DFT results

| Compound | Space group | Case | Theory | Volume [Å³ per atom] |
|---|---|---|---|---|
| Ga₃CuIn₂O₆ | C2/m | - | HSE06 | 12 |
| LaP₂O₄I | P4/mmm | - | LDA | 15 |
| ordered CdBeS₁.₅Se₀.₅ | Amm2 | at 2.5 GPa | PBEsol | 19 |
| Mg₃Sn₃S₅Te | P3m1 | - | PBEsol | 28 |
| AuAgY₂S₄ | Pm | - | PBEsol | 23 |
| TeS2 | C2 | at 4 GPa | r²SCAN+rVV10 | 23 |
| MgPt2Si2 | C2/m | - | PBEsol | 16 |
| ordered ZnS₀.₅Se₀.₂₅Te₀.₂₅ | I4̄2m | - | PET-MAD-S 1.6 (machine-learned potential) | 22 |
| SrSn2S3 | P-3m1 | - | TM | 25 |
| ordered In₀.₂₅Ga₀.₇₅P₀.₂₅Sb₀.₇₅ | P3m1 | - | PBEsol | 28 |
| SbSeCl | R3m | - | vdW-DF | 32 |
| ZnCuRhY | F4̄3m | - | r2SCAN | 17 |